Calculated properties

At the MACE-MPA-0 (machine-learned potential) level, the (001) surface of LaPd2Au in Pmma (13.7 Å film) shows a surface energy per unit area of 0.8 J m-2.
At the OFR2 level, a two-dimensional crystal of monoclinic Nb2WS5Se in Cm (layer number N = 1) shows a DOS within ~0.2 eV of E_F of 0.660 states/eV per atom.
At the optB88-vdW level, hexagonal BaRh2In in P63/mmc (remark: doubtful: it includes the strain energy of another functional's geometry) shows an E_f of -0.3 eV atom⁻¹.
According to HISS, tetragonal MnCo5Ga2(100) surface in I4/mmm (d_slab = 4.0 Å) has a DOS within ~0.2 eV of E_F of 0.235 states/eV per atom, a spin polarization P close to the Fermi level of 42.92 % and a max. atomic spin moment m_s of 4.224 μ_B.